Calculated properties

With DFT-r2SCAN, we obtain for RbAg2AsO4 (I-42m) a n(As 4p) per atom summed over filled states of 1.2, an occupied As 4p band center relative to the valence band maximum of -5.70 eV, a n(O 2p) per atom summed over filled states of 5.1 and an occupied O 2p band center relative to the valence band maximum of -3.56 eV.
With r²SCAN+rVV10, we obtain for CuTiPS5 (P-1) a n(Cu 3d) per atom summed over filled states of 9.6, an occupied Cu 3d band center relative to the valence band maximum of -2.13 eV, a n(Ti 3d) per atom summed over filled states of 2.7, an occupied Ti 3d band center relative to the valence band maximum of -2.89 eV, a n(P 3p) per atom summed over filled states of 2.8 and a n(S 3p) per atom summed over filled states of 4.5.
Calculations on Y2Cr4Ga3N3 (C2/c) with DFT-r2SCAN yield a n(Ga 4p) per atom summed over filled states of 2.4, an occupied Ga 4p band center relative to the valence band maximum of -3.26 eV, a n(N 2p) per atom summed over filled states of 4.2 and an occupied N 2p band center relative to the valence band maximum of -4.40 eV.
Calculations on HgMn(SCN)4 (I-4) with DFT-r2SCAN yield a n(Hg 5d) per atom summed over filled states of 10, an occupied Hg 5d band center relative to the valence band maximum of -6.12 eV, a n(Mn 3d) per atom summed over filled states of 5.2, an occupied Mn 3d band center relative to the valence band maximum of -1.62 eV, a n(C 2p) per atom summed over filled states of 2.1 and an occupied C 2p band center relative to the valence band maximum of -4.33 eV.
Calculations on MgPd6Au2 (C2/m) with DFT-r2SCAN yield a n(Pd 4d) per atom summed over filled states of 9.4, an occupied Pd 4d band center relative to the Fermi level of -2.26 eV, a n(Au 5d) per atom summed over filled states of 9.7 and an occupied Au 5d band center relative to the Fermi level of -4.16 eV.
With DFT-r2SCAN, we obtain for PdPtZn4 (C2/m) a n(Pd 4d) per atom summed over filled states of 9.5, an occupied Pd 4d band center relative to the Fermi level of -3.53 eV, a n(Pt 5d) per atom summed over filled states of 9.3, an occupied Pt 5d band center relative to the Fermi level of -3.65 eV, a n(Zn 3d) per atom summed over filled states of 10 and an occupied Zn 3d band center relative to the Fermi level of -7.76 eV.
With DFT-r2SCAN, we obtain for Nb5Al4 (P63/mcm) a n(Nb 4d) per atom summed over filled states of 4.4, an occupied Nb 4d band center relative to the Fermi level of -2.02 eV, a n(Al 3p) per atom summed over filled states of 2.1 and an occupied Al 3p band center relative to the Fermi level of -2.72 eV.
Calculations on Zr4ON3F5 (P21/c) with DFT-r2SCAN yield a n(Zr 4d) per atom summed over filled states of 1.8, an occupied Zr 4d band center relative to the valence band maximum of -3.73 eV, a n(O 2p) per atom summed over filled states of 4.9, an occupied O 2p band center relative to the valence band maximum of -4.00 eV, a n(N 2p) per atom summed over filled states of 4.1 and an occupied N 2p band center relative to the valence band maximum of -2.11 eV.
With DFT-r2SCAN, we obtain for KBO2 (R-3c) a n(K 3p) per atom summed over filled states of 6.0, an occupied K 3p band center relative to the valence band maximum of -11.50 eV, a n(B 2p) per atom summed over filled states of 1.1, an occupied B 2p band center relative to the valence band maximum of -4.75 eV, a n(O 2p) per atom summed over filled states of 5.0 and an occupied O 2p band center relative to the valence band maximum of -2.74 eV.
With r²SCAN+rVV10, we obtain for Cs2LaInBr6 (P21/c) a n(Cs 5p) per atom summed over filled states of 6.0, an occupied Cs 5p band center relative to the valence band maximum of -7.71 eV, a n(La 5d) per atom summed over filled states of 1.7, a n(La 4f) per atom summed over filled states of 0.2, an occupied La 4f band center relative to the valence band maximum of -1.89 eV and a n(In 5s) per atom summed over filled states of 1.9.
Calculations on SrCa2GaN (P4/mmm) with r²SCAN+rVV10 yield a n(Ga 4s) per atom summed over filled states of 1.7, an occupied Ga 4s band center relative to the Fermi level of -5.60 eV, a n(Ga 4p) per atom summed over filled states of 3.1, an occupied Ga 4p band center relative to the Fermi level of -0.85 eV, a n(N 2p) per atom summed over filled states of 4.9 and an occupied N 2p band center relative to the Fermi level of -1.54 eV.
With DFT-r2SCAN, we obtain for Y4Mg3Bi (R-3m) a n(Y 4d) per atom summed over filled states of 2.4, an occupied Y 4d band center relative to the Fermi level of -1.38 eV, a n(Bi 6s) per atom summed over filled states of 1.6, an occupied Bi 6s band center relative to the Fermi level of -11.58 eV, a n(Bi 6p) per atom summed over filled states of 3.8 and an occupied Bi 6p band center relative to the Fermi level of -3.29 eV.
With DFT-r2SCAN, we obtain for Zr2AuIn (I4/mmm) a n(In 5p) per atom summed over filled states of 2.5 and an occupied In 5p band center relative to the Fermi level of -2.62 eV.
Calculations on AcPt3Zn2 (P6/mmm) with DFT-r2SCAN yield a n(Ac 6d) per atom summed over filled states of 2.4, an occupied Ac 6d band center relative to the Fermi level of -3.61 eV, a n(Ac 5f) per atom summed over filled states of 0.6, an occupied Ac 5f band center relative to the Fermi level of -3.36 eV, a n(Pt 5d) per atom summed over filled states of 9.1 and an occupied Pt 5d band center relative to the Fermi level of -3.48 eV.
Calculations on Ta6CrGa2 (P-62m) with DFT-r2SCAN yield a n(Ga 4p) per atom summed over filled states of 2.5 and an occupied Ga 4p band center relative to the Fermi level of -3.04 eV.
With DFT-r2SCAN, we obtain for K2V8O21 (C2/m) a n(K 3p) per atom summed over filled states of 6.0, an occupied K 3p band center relative to the valence band maximum of -11.14 eV, a n(V 3d) per atom summed over filled states of 2.9, an occupied V 3d band center relative to the valence band maximum of -3.48 eV, a n(O 2p) per atom summed over filled states of 4.7 and an occupied O 2p band center relative to the valence band maximum of -2.56 eV.
Calculations on Sr2La3NpN6 (C2/m) with DFT-r2SCAN yield a n(La 5d) per atom summed over filled states of 1.5, an occupied La 5d band center relative to the valence band maximum of -2.28 eV, a n(La 4f) per atom summed over filled states of 0.2, an occupied La 4f band center relative to the valence band maximum of -1.78 eV, a n(Np 6d) per atom summed over filled states of 1.9 and an occupied Np 6d band center relative to the valence band maximum of -2.61 eV.
Calculations on ZrAuAl (P-62m) with DFT-r2SCAN yield a n(Zr 4d) per atom summed over filled states of 3.0, an occupied Zr 4d band center relative to the Fermi level of -2.56 eV, a n(Au 5d) per atom summed over filled states of 9.4, an occupied Au 5d band center relative to the Fermi level of -6.16 eV, a n(Al 3p) per atom summed over filled states of 2.6 and an occupied Al 3p band center relative to the Fermi level of -3.65 eV.
With r²SCAN+rVV10, we obtain for K2VP2S7 (C2/m) a n(K 3p) per atom summed over filled states of 6.0, an occupied K 3p band center relative to the valence band maximum of -13.30 eV, a n(V 3d) per atom summed over filled states of 3.6, an occupied V 3d band center relative to the valence band maximum of -1.68 eV, a n(P 3p) per atom summed over filled states of 2.9 and a n(S 3p) per atom summed over filled states of 4.7.
With DFT-r2SCAN, we obtain for Ca2Au3Al (Fmmm) a n(Au 5d) per atom summed over filled states of 9.8, an occupied Au 5d band center relative to the Fermi level of -4.69 eV, a n(Al 3p) per atom summed over filled states of 2.7 and an occupied Al 3p band center relative to the Fermi level of -2.58 eV.
Calculations on SrHfWO6 (P-31c) with DFT-r2SCAN yield a n(Hf 5d) per atom summed over filled states of 1.7, an occupied Hf 5d band center relative to the valence band maximum of -2.92 eV, a n(W 5d) per atom summed over filled states of 3.0, an occupied W 5d band center relative to the valence band maximum of -4.02 eV, a n(O 2p) per atom summed over filled states of 4.9 and an occupied O 2p band center relative to the valence band maximum of -1.88 eV.
With r²SCAN+rVV10, we obtain for C10H12N4O5S (P1) a n(C 2p) per atom summed over filled states of 2.3, an occupied C 2p band center relative to the valence band maximum of -5.97 eV, a n(H 1s) per atom summed over filled states of 0.6, an occupied H 1s band center relative to the valence band maximum of -6.23 eV, a n(O 2p) per atom summed over filled states of 4.6 and an occupied O 2p band center relative to the valence band maximum of -4.04 eV.
With DFT-r2SCAN, we obtain for La2RhPdP2 (P-6m2) a n(Pd 4d) per atom summed over filled states of 9.2, an occupied Pd 4d band center relative to the Fermi level of -3.45 eV, a n(P 3p) per atom summed over filled states of 3.8 and an occupied P 3p band center relative to the Fermi level of -3.21 eV.
Calculations on Cu5Au7Sn (Imm2) with DFT-r2SCAN yield a n(Sn 5p) per atom summed over filled states of 2.6 and an occupied Sn 5p band center relative to the Fermi level of -4.01 eV.